Computed values

[ωB97M(2)//PBE0-D3(BJ)] the gas-phase reaction Bi(tBu)Cl2 → BiCl2 + tBu (remark: not checked against measurements): bond dissociation enthalpy, ΔH_298 = 199.5 kJ mol⁻¹
[HSE06-D3(BJ)//r2SCAN+rVV10] Si(100)-(2×1):H with one H per dimer atom, reaction BCl3 → BCl2* + Cl* (opening one of the surface's Si-Si bonds), 1.18 nm² cell (remark: r2SCAN+rVV10 missed its lab check on barriers): activation energy from the adsorbed state = 1.83 eV, ETS relative to the separated reactants = 1.48 eV
[r2SCAN+rVV10] polar orthorhombic ZrO2 (space group Pca2_1) with 3.12% of the cations replaced by Sc and 3.12% by Nb, stress-free, one quasi-random Zr30ScNbO64 cell, uniform polarization reversal with the polar and spacer layers swapping roles (remark: not checked against measurements; another path to the same state is lower): barrier height for polarization switching = 100.2 meV per formula unit
[PBEsol] ZrO2 in the monoclinic P21/c phase with cation-site fractions of 6.25% Gd and 3.12% Ce and a compensating O-site vacancy fraction of 1.56%, stress-free, one quasi-random Zr29Gd2CeO63 cell (remark: not checked against measurements): total energy relative to the ferroelectric orthorhombic phase (Pca21) = -28.9 meV per formula unit
[r2SCAN+rVV10] 1L MoS2, adsorbed chlorine at an areal density of 2.9 atoms/nm², 1.40 nm² cell (remark: a rebuilt layer, which a real surface needn't reach; from a provisional projection; this coverage is unstable against its neighbours, or a lower structure was missed): average Cl–Mo ICOHP of added Cl bonded to 1 Mo = -4.57 eV, average covalent bond order ICOBI between Cl and Mo for newly added Cl bonded to 1 Mo = 0.89
[r2SCAN+rVV10] Yb-doped layered hexagonal AlN (4.17% of cation sites, layers held flat), stress-free, one quasi-random Al46Yb2N48 cell (remark: not checked against measurements): a lattice parameter = 3.316 Å, c = 4.179 Å
[scalar-relativistic ωB97M-V] isolated neutral K–Pd atom pair, lowest electronic state found, relative to the separate atoms (remark: not checked against measurements): interatomic potential at 0.25 Å = 9172.1 eV, interatomic potential at 0.3 Å = 6119.5 eV, interatomic potential at 0.35 Å = 4168.9 eV, interatomic potential at 0.4 Å = 2905.8 eV, interatomic potential at 0.45 Å = 2094.8 eV, interatomic potential at 0.5 Å = 1549.3 eV
[HSE06 at r2SCAN's lattice] zircon-type HfO4Si, V_O–F_O center, charge +1, C1 symmetry: F–Si bond length at the defect = 1.786 Å
[harmonic transition-state theory on RPBE//rev-vdW-DF2] SiBr2Cl* → SiBr2* + Cl* on the Si/Ti-terminated C54-TiSi2(131) surface (lattice parameters a < b < c) (remark: a reactant or product has no intact minimum; further bonds break past the saddle): log10 kf(200 °C) in s⁻¹ = 11.7, log10 kf(300 °C) in s⁻¹ = 11.9, log10 kf(400 °C) in s⁻¹ = 12.0
[ωB97M-V//r2SCAN+rVV10] HfCp2Me2 adsorbed on hydroxylated monoclinic ZrO2(-111), with 4.5 bridging OH per nm², coverage 0.75 per nm², intact (remark: not checked against measurements; a bond of the surface opens): energy of adsorption, negative when adsorption is favorable = -1.12 eV
[ωB97M-V/SMD//B3LYP-D4] second transition state in the aqueous cleavage of the Sn-O bond of Sn(OH)3-OZn(OH)(H2O)2 (a cluster model of an oxide of In, Ga, Zn or Sn, such as IGZO or ITO) by HF with H3O⁺, 3 further explicit waters, etchant at 1 mol/L, its parts already together, a path on which the metal first binds the new group; at this point: 2 H transfers: Wiberg bond index (WBI) for the Sn-O bond to the departing group = 0.29, IAO net charge q(Sn) of the central atom = 1.97 e, IAO charge on the leaving O = -0.86 e
[LAK ΔSCF on r2SCAN geometries] amorphous InGaZnO4 of low density (5.24 g/cm³), Ga atom (neighbours O at 1.81, 1.83, 1.87 and 1.87 Å; nearest metal Ga at 3.04 Å), defect-free, quenched sample 5 (remark: not checked against measurements; a learned potential made the glass): Ga 2p core-level binding energy shift relative to the Ga average in the defect-free film = 0.19 eV
[scalar-relativistic LDA] isolated neutral Li–Mn atom pair, lowest electronic state found, head-on collision, by centre-of-mass energy (remark: not checked against measurements): closest-approach distance at 1 eV = 1.643 Å, closest-approach distance at 3 eV = 1.402 Å, closest-approach distance at 10 eV = 1.063 Å, closest-approach distance at 30 eV = 0.841 Å, closest-approach distance at 100 eV = 0.610 Å, closest-approach distance at 300 eV = 0.4158 Å
[r2SCAN] W [Im-3m, No. 229], Mn replacing W at the peak of the γ-surface path for a 1/2[1-11] displacement on (110): Bader charge on Mn at the site closest to the fault plane = 0.33 e, d_min(Mn–X) at the site nearest the fault plane, X = any neighboring atom = 2.719 Å, Bader charge on Mn in the bulk-like region far from the fault = 0.37 e, dNN(Mn) far from the fault = 2.741 Å, relaxation volume Ω_rel in the bulk-like region distant from the fault = -2.2 Å³
[ωB97X-D3(BJ)] the transition state of the gas-phase reaction MoOF4 + SiH(OSiH3)3 → MoO(Si(OSiH3)3)F3 + HF, singlet path; second reactant: a molecular model of a hydride; surface modeled: silica (remark: another of the model's groups binds in the highest saddle, which may lie too low): absolute value of the imaginary frequency = 1029 cm⁻¹, d(Mo–H) of the additional bond between the reactants = 1.91 Å, MBO(Mo–H) for the additional bond between reactants 1 and 2 = 0.28, d(Mo–O) of the additional bond between the reactants = 2.32 Å, MBO(Mo–O) for the additional bond between reactants 1 and 2 = 0.25, q_Hirshfeld (first reactant fragment) = -0.24 e
[transition-state theory on r2SCAN+rVV10] amorphous SiO2 surface with an OH density of 4.1 nm⁻², reaction O-H* + HfCl4 → O-HfCl3* + HCl at a full inhibitor layer of trimethoxy(propyl)silane (bound by Si(nPr)(OMe)3 + H* → SiC5H13O2* + CH4O; 2.8 per nm²), 1.45 nm² cell, gas at 10 Pa (remark: not checked against measurements; an unconfirmed saddle; one patch of a glass that a learned potential made; the separated products may be too high; the slab has a lower form; with estimated vibrations): log10 of the site-normalised net rate (s⁻¹) at 150 °C, parallel reactions not considered = -2.9, log10 of the site-normalised net rate (s⁻¹) at 250 °C, parallel reactions not considered = -2.4, log10 of the site-normalised net rate (s⁻¹) at 350 °C, parallel reactions not considered = -2.3
[r2SCAN] NNb2 [P-31m, No. 162], vacancy-mediated W diffusion, on Nb's site, paired with a vacancy of Nb (remark: this method missed its lab check): activation energy of diffusion at a fixed vacancy concentration = 3.41 eV
[DD-PBE0] oxygen interstitial in a-In2O3, at a site where it rests at charge 0 as a peroxide ion, with O bonded to In at 2.17 Å, In at 2.46 Å, In at 2.46 Å, and O bonded to In at 2.12 Å, In at 2.22 Å (remark: a learned potential made the glass; not checked against measurements, and a related check on crystals missed; a single hole may be bound too weakly; one site in one model; includes a lasting rearrangement of the glass): effective U of the defect = -0.88 eV
[PBEsol ΔSCF on r2SCAN+rVV10 geometries] bare Rh(111), surface Rh atom (bonded to 9 Rh, and to Si of the adsorbate; 0.1 Å above the adsorbate-free surface's top heavy atom; one of 3 alike) beside reacted SiCl2 (split into ClSi (on Rh) and Cl (on Rh)), coverage 1.01 per nm² (remark: its lab check passed, but had no case like this; other products may be lower): EB(Rh 3d5/2) (EF = 0, calibrated to one experimental line) = 306.90 eV, Rh 3d5/2 CLS relative to the substrate component = -0.32 eV
[r2SCAN+rVV10] Ru(0001)-(2×2)-O (0.25 ML, hcp sites), tricarbonyl(2,3-dimethylbutadiene)ruthenium adsorbed, 1.01 nm² cell (remark: not checked against measurements): molecular adsorption energy, E(surface + molecule) − E(surface) − E(molecule) = -3.73 eV
[PBEsol] Mg5Tl2 [Ibam], r2SCAN structure, axes c < a < b: ρλ along the a axis at constant λ = 15.8 ×10⁻¹⁶ Ω m², (ρ₀λ)_b, constant mean free path = 13.9 ×10⁻¹⁶ Ω m², ρ₀λ product along c (constant mean free path approximation) = 16.0 ×10⁻¹⁶ Ω m², ratio λ/⟨σ⟩ of mean free path to direction-averaged conductivity (constant λ) = 15.2 ×10⁻¹⁶ Ω m²
[PBEsol] cation-anion co-doped Hf0.5Zr0.5O2 (Ta on 6.25% of metal sites, N on 3.12% of anion sites) in the antipolar orthorhombic Pbca phase, stress-free, one quasi-random Hf15Zr15Ta2O62N2 cell (remark: not checked against measurements): calculated bandgap (counting any defect levels) = 3.40 eV
[r2SCAN+rVV10 on rescaled rev-vdW-DF2 geometries] inward diffusion of Cl at the Al-terminated RuAl(100) surface, 1.4 Cl atoms/nm², from its most stable site up to 2.15 Å deep to that 2.15 to 4.3 Å deep (remark: not checked against measurements; a host atom moved far off its site; the saddle leads to a state with a displaced host atom): overall ΔE‡ (no ZPE correction) = 1.41 eV
[r2SCAN+rVV10] GaN(0001) slab with its topmost Ga atoms present as 75% Ga–NH2 and 25% Ga–NH3, band of the rock of NH3 bonded to Ga (mixed with the wag of NH2 bonded to Ga; the higher in wavenumber of 2 such; 3 modes per cell), 1.0 nm² cell (remark: the slab has an unscreened polarization field): mean harmonic wavenumber weighted by IR intensity = 933 cm⁻¹, harmonic frequency of the deuterated isotopologue (D replacing H) = 693 cm⁻¹